First-principles data

Formula  Symmetry  System  Theory  Remark  ²⁷Al isotropic hyperfine coupling constant [MHz]  Axial part b of the aluminum-27 hyperfine interaction (A∥ = A_iso + 2b) [MHz]
wurtzite AlN  P63mc, #186  pair made of a N-site vacancy and Zr incorporated on the Al sublattice, charge -1, spin 1/2, about Cs symmetry, nucleus: Al with 3 N at 1.91 to 1.95 Å, 2.75 Å from the atom with the most spin  PBEsol on HSE06 geometries  the isotropic part lacks core polarization  -28.6  -2.11